Calculated properties

DFT (r2SCAN) predicts that MgGa2GeO6 (space group R3) has a formation energy of -2.19 eV/atom.
DFT (r2SCAN) predicts that Mg9Sc2O9N2 (space group I4/mmm) has a formation energy of -2.79 eV/atom.
DFT (r2SCAN) predicts that SrSmNiO4 (space group I4mm) has a formation energy of -2.65 eV/atom.
DFT (r2SCAN) gives Ba2CaPbF8 (space group P4/mmm) a formation energy of -3.76 eV/atom.
r2SCAN+rVV10 gives ThCuBi (space group P63/mmc) a formation energy of -0.39 eV/atom.
DFT (r2SCAN) predicts that NaMnSb (space group P4/nmm, no. 129) has a formation energy of -0.52 eV/atom.
DFT (PBE) predicts that Tl2BaTe2O8 (space group R-3m, no. 166) has a formation energy of -1.22 eV/atom.
DFT (r2SCAN) predicts that TlNO3 (space group R3m, no. 160) has a formation energy of -0.58 eV/atom. Experiment gives TlNO3 (Pnma) a formation enthalpy of -243.93 kJ/mol (298 K).
DFT (r2SCAN) predicts that MoRuGe (space group F-43m, no. 216) has a formation energy of -0.15 eV/atom.
r2SCAN+rVV10 gives LaOBr3 (space group P2_1, no. 4) a formation energy of -1.98 eV/atom.
r2SCAN+rVV10 gives Sn2I3Br (space group Pmn2_1, no. 31) a formation energy of -0.58 eV/atom.
r2SCAN+rVV10 gives Ba4PtSe3 (space group Pm-3m) a formation energy of -1.96 eV/atom.
r2SCAN+rVV10 predicts that CaIn4I4Br2 (space group P4/mnc, no. 128) has a formation energy of -0.97 eV/atom.
r2SCAN+rVV10 gives Cs3Nb2Br9 (space group P6_3/mmc, no. 194) a formation energy of -1.56 eV/atom.
optB86b-vdW predicts that GeBrCl4 (space group P-3, no. 147) has a formation energy of -0.84 eV/atom.
r2SCAN+rVV10 gives SbCl3 (space group P63/m) a formation energy of -0.97 eV/atom. Experimentally, SbCl3 (Pnma) has a formation enthalpy of -91.3 kcal/mol (298 K).
DFT (r2SCAN) gives L10 CoPt a formation energy of -0.14 eV/atom.
DFT (r2SCAN) gives CaPdCd2 (space group Pnma, no. 62) a formation energy of -0.53 eV/atom.
DFT (r2SCAN) gives BaB2O4 (space group Aea2) a formation energy of -2.88 eV/atom.
r2SCAN+rVV10 predicts that Cs2BiInBr6 (space group I4/m) has a formation energy of -1.34 eV/atom.
DFT (r2SCAN) gives KCN2H (space group Cm, no. 8) a formation energy of -0.36 eV/atom.
DFT (r2SCAN) gives BaSnP (space group P4/nmm, no. 129) a formation energy of -0.86 eV/atom.
r2SCAN+rVV10 predicts that SrTiCl6 (space group P-1, no. 2) has a formation energy of -2.25 eV/atom.
hybrid DFT (HSE06) predicts that MgBe2P2 (space group P-3m1) has a formation energy of -0.57 eV/atom.